We ran HSE06 on r2SCAN+rVV10 geometries on Y substituting for Hf at the 180° domain wall on (100) in ferroelectric orthorhombic (Pca2_1) Hf0.5Zr0.5O2 (with the tetragonal pattern reversed and the polar layers in register, cations ordered in planes that alternate along c, charge -1, defect at (0, 0, 0) of the non-polar parent's cell, one defect per 51 Å² of wall, wall moving with oxygen crossing the cation plane) (remark: not checked against measurements; uncorrected for its images' field, which can attract the wall) and found that its barrier for the wall to step through the defect (easier direction) is 0.031 eV, its barrier for the wall to step through the defect (harder direction) is 0.201 eV, its highest overall climb for the wall to pass the defect (easier direction) is 0.253 eV and its highest overall climb for the wall to pass the defect (harder direction) is 0.254 eV. When Zn dopant on the Ga sublattice at the (10-10)-plane 180° domain wall in wurtzite GaN (zigzag IDB*, defect charge -1 e, 1 defect/99 Å² of domain wall, wall constrained to stay flat while moving) is calculated with PBEsol on r2SCAN+rVV10 geometries (remark: not checked against measurements; uncorrected for its images' field, which can attract the wall), the barrier for the wall to step through the defect (easier direction) is 3.278 eV, the barrier for the wall to step through the defect (harder direction) is 3.448 eV, the highest overall climb for the wall to pass the defect (easier direction) is 3.423 eV and the highest overall climb for the wall to pass the defect (harder direction) is 3.448 eV. When Lu dopant on the Al sublattice at the (11-20)-plane 180° domain wall in wurtzite AlN (armchair polarity-inversion boundary, defect charge 0, one per 107 Å² of interface, migration without kinks or bulging) is calculated with PBEsol on r2SCAN+rVV10 geometries (remark: not checked against measurements), the barrier for the wall to step through the defect (easier direction) is 1.700 eV, the barrier for the wall to step through the defect (harder direction) is 1.700 eV, the highest overall climb for the wall to pass the defect (easier direction) is 1.943 eV, the highest overall climb for the wall to pass the defect (harder direction) is 1.943 eV and the barrier for the same area of wall without the defect is 1.873 eV. When N substituting for O at the 180° domain wall on (100) in ferroelectric orthorhombic (Pca2_1) ZrO2 (tetragonal order retained and polar layers in registry across the DW, defect charge -1, site (0.25, 0.75, 0.25) of the nonpolar reference cell, O site coordination 3, 1 defect/51 Å² of DW, DW propagation by intra-tetrahedral O displacement) is calculated with HSE06 on r2SCAN+rVV10 geometries (remark: not checked against measurements; the fixed cell favours places midway through a step; depends on the cell's width; uncorrected for its images' field, which can attract the wall), the barrier for the wall to step through the defect (easier direction) is 0.091 eV, the barrier for the wall to step through the defect (harder direction) is 0.206 eV, the highest overall climb for the wall to pass the defect (easier direction) is 0.312 eV and the highest overall climb for the wall to pass the defect (harder direction) is 0.313 eV. When an Y_Zr–V_O pair at the 180° domain wall lying in the (010) plane of the polar o-phase (Pca2₁) of ZrO2 (Pbca-type wall reversing the tetragonal pattern but keeping polar-layer registry, q = +1 complex involving a 3-coordinate O site, at (0, 0, 0) and (0.25, -0.25, -0.25) in the paraelectric parent cell, one per 54 Å² of wall, switching path with O going through the cation plane) is calculated with LDA on r2SCAN+rVV10 geometries (remark: not checked against measurements; the defect partly reverses its neighbours; the defect changes its form as the wall passes; a layer can be half reversed, so the wall's places are only nominal; a lower path may be missing; uncorrected for its images' field, which can attract the wall), the barrier for the wall to step through the defect (easier direction) is 0.910 eV, the barrier for the wall to step through the defect (harder direction) is 1.216 eV, the highest overall climb for the wall to pass the defect (easier direction) is 1.300 eV and the highest overall climb for the wall to pass the defect (harder direction) is 1.490 eV. When N substituting for O at the 180° domain wall on (010) in ferroelectric orthorhombic (Pca2_1) HfO2 (with the tetragonal pattern reversed and the polar layers in register, which is locally Pbca, at +1% biaxial strain across the polar axis, charge -1, defect at (0.25, 0.75, 0.25) of the non-polar parent's cell, 3-fold O site, one defect per 53 Å² of wall, wall moving with oxygen crossing the cation plane) is calculated with HSE06 on r2SCAN+rVV10 geometries (remark: not checked against measurements; uncorrected for its images' field, which can attract the wall), the barrier for the wall to step through the defect (easier direction) is 0.964 eV, the barrier for the wall to step through the defect (harder direction) is 1.033 eV, the highest overall climb for the wall to pass the defect (easier direction) is 1.049 eV and the highest overall climb for the wall to pass the defect (harder direction) is 1.091 eV. When an Y_Hf–V_O pair at the 180° domain wall lying in the (010) plane of the polar o-phase (Pca2₁) of HfO2 (Pbca-type wall reversing the tetragonal pattern but keeping polar-layer registry, q = +1 complex involving a 3-coordinate O site, at (0, 0, 0) and (0.25, -0.25, -0.25) in the paraelectric parent cell, one per 53 Å² of wall, switching path with O going through the cation plane) is calculated with HSE06 on r2SCAN+rVV10 geometries (remark: not checked against measurements; the defect partly reverses its neighbours; the defect changes its form as the wall passes; a layer can be half reversed, so the wall's places are only nominal; a lower path may be missing; uncorrected for its images' field, which can attract the wall), the barrier for the wall to step through the defect (easier direction) is 1.220 eV, the barrier for the wall to step through the defect (harder direction) is 1.377 eV, the highest overall climb for the wall to pass the defect (easier direction) is 1.414 eV and the highest overall climb for the wall to pass the defect (harder direction) is 1.513 eV. When Ge dopant on the Al sublattice at the (10-10)-plane 180° domain wall in wurtzite AlN (zigzag IDB*, defect charge +1 e, 1 defect/93 Å² of domain wall, wall constrained to stay flat while moving) is calculated with r2SCAN+rVV10 (remark: not checked against measurements; uncorrected for its images' field, which can attract the wall), the barrier for the wall to step through the defect (easier direction) is 3.332 eV, the barrier for the wall to step through the defect (harder direction) is 3.460 eV, the highest overall climb for the wall to pass the defect (easier direction) is 3.449 eV and the highest overall climb for the wall to pass the defect (harder direction) is 3.466 eV. We ran PBEsol on r2SCAN+rVV10 geometries on the N-on-O substitutional defect at the 180° ferroelectric domain wall parallel to (11-20) in R3c LiNbO3 (for the Y wall, with a charge--1 defect at (0.25, 0.625, 0.875) in rhombohedral coordinates of the non-polar parent and a wall defect density of 1 per 82 Å²) (remark: not checked against measurements; uncorrected for its images' field, which can attract the wall) and found that its barrier for the wall to step through the defect (easier direction) is 0.077 eV, its barrier for the wall to step through the defect (harder direction) is 0.171 eV, its highest overall climb for the wall to pass the defect (easier direction) is 0.319 eV and its highest overall climb for the wall to pass the defect (harder direction) is 0.351 eV. We ran LDA on r2SCAN+rVV10 geometries on Mg dopant on the Ga sublattice at the (21-30)-plane 180° domain wall in wurtzite GaN (IDB* inversion domain boundary, kinks every 2½ unit cells, wall step by motion of these kinks, defect charge -1, 1 defect per 87 Å² of wall) (remark: not checked against measurements; uncorrected for its images' field, which can attract the wall) and found that its barrier for the wall to step through the defect (easier direction) is 1.053 eV, its barrier for the wall to step through the defect (harder direction) is 1.056 eV, its highest overall climb for the wall to pass the defect (easier direction) is 1.239 eV and its highest overall climb for the wall to pass the defect (harder direction) is 1.304 eV. We ran PBEsol on r2SCAN+rVV10 geometries on a N vacancy at the 180° domain wall on (10-10) in wurtzite AlN (zigzag IDB*, defect charge +1 e, 1 defect/93 Å² of domain wall, wall constrained to stay flat while moving) (remark: not checked against measurements; uncorrected for its images' field, which can attract the wall) and found that its barrier for the wall to step through the defect (easier direction) is 2.460 eV, its barrier for the wall to step through the defect (harder direction) is 2.683 eV, its highest overall climb for the wall to pass the defect (easier direction) is 3.076 eV and its highest overall climb for the wall to pass the defect (harder direction) is 3.092 eV. When Mg substituting for Ga paired with O substituting for N at the 180° domain wall on (10-10) in wurtzite GaN (inversion boundary IDB* with zigzag structure, defect charge state 0, located at (0.333, 0.667, 0) and (0.333, 0.667, -0.5) of the paraelectric parent cell, periodic wall area 99 Å² per defect, wall moved without bending) is calculated with PBEsol on r2SCAN+rVV10 geometries (remark: not checked against measurements), the barrier for the wall to step through the defect (easier direction) is 3.106 eV, the barrier for the wall to step through the defect (harder direction) is 3.135 eV, the highest overall climb for the wall to pass the defect (easier direction) is 3.377 eV, the highest overall climb for the wall to pass the defect (harder direction) is 3.756 eV and the barrier for the same area of wall without the defect is 3.305 eV.